First-principles data

## amorphous InGaZnO₄, O atom (bonded to 1 In, 1 Ga and 2 Zn; to 1 In, 2 Ga and 1 Zn without the defect; 3.55 Å from the defect) at interstitial H (charge +1; as a hydroxyl; nearest metals Ga at 2.5 Å, In at 2.6 Å, In at 2.7 Å, In at 2.9 Å and Ga at 2.9 Å)
LAK on r²SCAN geometries results
remark: such values missed their lab check; a learned potential made the glass; includes a lasting rearrangement of the glass; the sign means little, as η is near 1
¹⁷O quadrupolar coupling constant C_Q: -2.30 MHz